Computed values

## V2Mn3Al (space group P4/mmm)
DFT (r2SCAN) results
remark: doubtful
electronic DOS in a window of about ±0.2 eV centered on the Fermi energy: 0.414 states/eV per atom
DOS spin polarization near EF: 25.85 %
max. atomic spin moment ms: 3.115 Bohr magnetons

## AgCu2AsS4 (space group Pmn21)
DFT (r2SCAN) results
lowest photon energy hν with α ≥ 10 μm⁻¹: 1.280 eV
optical reflectance for 589 nm light: 28.16 %
refractive index at 589 nm: 3.078
Im(ñ) at 589 nm: 0.712
refractive index at 193 nm: 2.134
Im(ñ) at 193 nm: 1.250

## HfTiMoPd (space group P4mm), neutral hafnium antisite on the palladium site (HfPd), 32-atom cell
LAK results
electronic DOS in a window of about ±0.4 eV centered on the Fermi energy: 0.676 states/eV per atom

## calcium tungstate (CaWO4) (space group C2/c), cobalt-for-tungsten substitution (CoW), 1 in 4
r2SCAN+rVV10 results
substitution energy: 8.9 eV